DFT results

At the r2SCAN+rVV10 level, Rb₂TeSe₂ (Cmc2₁, No. 36) shows an energy to give off solid Se of 0.62 eV per Se atom.